compound	symmetry	system	lab value	method	result
SnTiS4	C2/m	-	-	PBE+D3(BJ)	lattice constant a 12.69 Å; lattice constant b 3.522 Å; lattice constant c 6.242 Å; density 3.987 g/cm³; mean distance to the nearest neighbour 2.467 Å; β of the conventional cell 118.3 °
Be2CaCS	P3m1	-	-	PET-OMat-S (machine-learned potential)	formation energy -0.6 eV/atom
rock-salt ScN	Fm-3m	-	Debye temperature = 721 K	MACE-MPA-0 (machine-learned potential)	longitudinal speed of sound in a polycrystal 9.840 km/s; transverse speed of sound in a polycrystal 6.218 km/s; elastic Debye temperature 902.0 K
Nb2AsP(0 1 0) slab	Imm2	5.1 Å thin film	-	PET-MAD-S 1.6 (machine-learned potential)	surface energy 2.6 J/m2